Computed values

With r2SCAN+rVV10, we obtain for a (112)-oriented AgZnB₄C₁₆N₁₆ surface [C2/m] an ionisation energy of 8.71 eV.
With r2SCAN+U, we obtain for Nd₈Cr₇SbO₂₄ [P1̄] a formation enthalpy of -3.02 eV atom⁻¹.
With DFT (r2SCAN), we obtain for ReIrGa₂ [Fm3̄m] an incompressibility of 237 GPa.
Calculations on NaSrBr₃ [Cmcm] with hybrid DFT (HSE06) yield a calculated band gap of 5.32 eV.